When the gas-phase reaction ZrCl3(NiPr2) → ZrHCl3 + iPrN=CMe2 is calculated with transition-state theory on ωB97M-V//PBE0-D3(BJ) (remark: not checked against measurements; the saddle lies below the separated products), the log10 of the HPL rate constant k∞ in s⁻¹ at 200 °C is -5.0, the log10 of the HPL rate constant k∞ in s⁻¹ at 300 °C is -1.8 and the log10 of the HPL rate constant k∞ in s⁻¹ at 400 °C is 0.5. We ran HSE06 on r²SCAN geometries on a Zn atom (bonded to 4 O; 2.46 Å from the defect) at interstitial H (charge -1; as H on metal; nearest metals Zn at 1.7 Å, Zn at 1.8 Å, In at 2.2 Å, Zn at 2.5 Å and In at 3.2 Å) in InGaZnO4 (amorphous) (remark: such values missed their lab check; a learned potential made the glass; usually not the lowest form at this charge) and found that its ⁶⁷Zn quadrupole coupling constant (C_Q) is -12.7 MHz. When the Ni–Br pair (neutral atoms, isolated) (lowest state found, E(AB) − E(A) − E(B)) is calculated with scalar-relativistic MP2 (remark: not checked against measurements), the pair interaction energy at an interatomic distance of 0.9 Å is 165.9 eV, the pair interaction energy at an interatomic distance of 1 Å is 97.79 eV, the pair interaction energy at an interatomic distance of 1.1 Å is 59.05 eV, the pair interaction energy at an interatomic distance of 1.2 Å is 35.63 eV, the pair interaction energy at an interatomic distance of 1.3 Å is 21.08 eV and the pair interaction energy at an interatomic distance of 1.4 Å is 11.80 eV. We ran GGA-PBEsol on layered perovskite Sr3Ti2O7 (Ruddlesden-Popper) with 2 K in place of Sr and 2 Ta in place of Ti for every 2 formula units (lowest arrangement found, stress-free, space group C2, the ideal Ruddlesden-Popper cell's axes a ≤ b, single domain at 0 K and fixed strain) (remark: the same calculation in r2SCAN+rVV10 missed its lab check; the cell is polar, so this may be a frozen ferroelectric's response) and found that its relative permittivity ε_r in the a direction from the D–E chord between ±1 MV/cm is 104, its ΔP_a at E = 1 MV/cm is 9.10 μC cm⁻² and its stored energy density ∫E dP from 0 to 1 MV/cm along a is 3.89 J/cm³. We ran r²SCAN + T-matrix and Boltzmann transport on H at an interstitial site in c-boron nitride (N_defect = 1e20 cm^-3, charge state -1, free-carrier scattering omitted) (remark: this method missed its lab check on dopants that give free carriers; the defect's scattering is probably a little low) and found that its lattice thermal conductivity at 300 K with defect scattering from force-constant changes only (defect mass neglected) is 426 W m-1 K-1. We ran transition-state theory on CCSD(T)//PBE0-D3(BJ) on the gas-phase reaction SiMe3(OMe) + NH3 → SiMe2(NH2)(OMe) + CH4 (remark: not checked against measurements; the barrier from the reactants' complex may be much higher) and found that its lg(k′/s⁻¹) at 200 °C and 100 Pa coreactant partial pressure, pseudo-first-order is -20.5, its lg(k′/s⁻¹) at 300 °C and 100 Pa coreactant partial pressure, pseudo-first-order is -16.6 and its lg(k′/s⁻¹) at 400 °C and 100 Pa coreactant partial pressure, pseudo-first-order is -13.8. We ran r²SCAN+rVV10//rev-vdW-DF2 on HCOOH* + I* -> HCOO* + HI* on Cu (111) (remark: the same calculation in rev-vdW-DF2 missed its lab check; the top lies below the separated reactants or products) and found that its activation energy relative to the separately adsorbed reactants is 1.23 eV. When an In atom (bonded to 4 O at 2.03 to 2.10 Å) in amorphous 5:1:6 indium-gallium-zinc oxide (defect-free quenched configuration #4) is calculated with HSE06 on r²SCAN geometries (remark: such values missed their lab check, which had only other elements; a learned potential made the glass), the ¹¹⁵In quadrupolar coupling constant C_Q is 206 MHz. When an O atom (bonded to 4 Zn; 2.98 Å from the defect) at an O vacancy holding one H (charge +1; as H on metal; the missing O was bonded to 1 In, 2 Ga and 1 Zn; nearest metals Ga at 1.8 Å, Zn at 1.9 Å, In at 2.6 Å, Ga at 2.9 Å and Ga at 3.3 Å) in amorphous 1:3:6 indium-gallium-zinc oxide is calculated with r²SCAN (remark: not checked against measurements; a learned potential made the glass; includes a lasting rearrangement of the glass; without the cell's charged background, about 0.2 eV higher per unit of positive charge; with the core hole its sign may differ), the initial-state O 1s binding energy relative to the average for oxygen in the defect-free film is 0.11 eV and the initial-state chemical shift of the O 1s XPS binding energy from the same atom's defect-free value is 0.14 eV. When substitutional Si on the In site in ZB indium arsenide (N_defect = 1e20 cm^-3, charge state +1, free-carrier scattering omitted) is calculated with PBEsol (partly with r²SCAN force constants) + T-matrix and Boltzmann transport (remark: the same calculation in r2SCAN missed its lab check on dopants that give free carriers; the defect's scattering is probably a little low; the host's gap nearly or wholly closes in this functional), the lattice thermal conductivity at 300 K with a boundary scattering length of 20 nm is 2.65 W m-1 K-1, the lattice thermal conductivity at 300 K with a boundary scattering length of 100 nm is 5.22 W m-1 K-1 and the lattice thermal conductivity at 300 K with a boundary scattering length of 1000 nm is 9.87 W m-1 K-1. We ran DD-PBE0 on a single N-for-O substitution in an amorphous oxide with cation composition In:Ga:Zn = 1:3:2 (at an O site with original bond lengths of 1.86, 1.87 and 2.19 Å (Ga–O) and 2.30 Å (In–O)) (remark: a learned potential made the glass; not checked against measurements, and a related check on crystals missed; a single hole may be bound too weakly; one site in one model) and found that its charge-state transition level (-1/0) under the CBM is 1.87 eV and its charge-state transition level (-1/0) referenced to the VBM is 2.03 eV. When the aqueous cleavage of the Si-O bond of Si(OH)2-O in the ring Si(OH)2O(Si(OH)2O) (a cluster model of strained SiO2) by water (helped by H3PO4) (3 further explicit waters, etchant at 1 mol/L, associative path) is calculated with ωB97M-V/C-PCM//B3LYP-D4 (remark: this method missed its lab check; in ωB97M-V/SMD it lies below a neighboring minimum, so is no barrier from that side), the Gibbs free energy of the second transition state (H transfer) relative to the separated reactants at 25 °C is 31.8 kJ mol⁻¹ and the TS3 free energy vs. free reactants (H transfer with Si-O bond rupture, 25 °C) is 15.3 kJ mol⁻¹. When an inhibitor layer of isopropanol (bound by iPrOH → C3H7O* + H*, opening a bond of the surface) on amorphous Si3N4 with 4.3 NH2 and 4.3 NH per nm² (1.16 nm² cell) is calculated with rev-vdW-DF2//r²SCAN+rVV10 (remark: r2SCAN+rVV10 missed its lab check on layers' densities and losses; one more molecule would fit; one patch of a glass that a learned potential made; sensitive to the site; the slab has a lower form; this layer may not form), the differential reaction energy per molecule between coverages of 0.9 and 1.7 nm⁻² is -1.37 eV and the differential reaction energy per molecule between coverages of 1.7 and 2.6 nm⁻² is -0.68 eV. When Pt at an interstitial site in monoclinic zirconia (P2_1/c) is calculated with r²SCAN with HSE06 band edges (remark: a lower state may be missing; an unsure finite-size correction; such peaks were too low in GaN), the emission maximum assuming radiative electron capture by a center of charge +3 is 3.70 eV. We ran TASK on r²SCAN geometries on rhombohedral (R3m) InGaZnO4 in which 6.25% of the In is replaced by Sc ([Sc] = 7.7×10²⁰ cm⁻³) (non-SOC calculation, crystal with distinct Ga and Zn layers, ordered array of charge-neutral dopants, undoped lattice constants from r2SCAN) (remark: not checked against measurements) and found that its v_doped/v_undoped (conduction band velocity, supercell folding corrected, at the filling level for one electron per dopant) is 1, its unfolded CB spectral weight at E_F assuming 1 e⁻ per dopant is 98 %, its site-projected CB weight on Sc (at the filling level for 1 electron/dopant) is 0.3 % and its site-projected conduction-band weight (replaced atom, before doping, at the level reached with one electron per dopant) is 1.7 %. We ran GGA-PBEsol on Mg-Hf co-doped wurtzite GaN with 4.17% Mg and 4.17% Hf on the cation sites (cell and ions relaxed to zero stress, single Ga44Mg2Hf2N48 SQS cell) (remark: the same calculation in r2SCAN+rVV10 missed its lab check) and found that its ε_∞ perpendicular to c is 5.89 and its high-frequency dielectric constant parallel to the c axis is 6.10.